compound; space group; case; method; average volume per atom [A^3/atom]
Th11Os14Ta4B2O20; P4/mmm; -; DFT-r2SCAN; 14.8
Al2ZrN3; R3m; -; DFT-r2SCAN; 11.1
Sr2FeAuS4; No. 49; -; DFT-r2SCAN; 26.6
Al2RhSe5; No. 11; -; r2SCAN+rVV10; 24.1
B5AsN4; No. 1; non-spin-polarized; r2SCAN+rVV10; 10.1
LaSn2; No. 65; non-spin-polarized; DFT-r2SCAN; 29.7
MoCu3; P-1; -; DFT-r2SCAN; 12.6
Ba2RhO5; No. 62; -; DFT-r2SCAN; 14.9